Calculated properties

ZrS2, neutral Zr vacancy in a sheet, 36-atom cell by GFN1-xTB (tight binding) → theoretical widest gap near the Fermi level 1.049 eV, theoretical gap between filled and empty levels 1.049 eV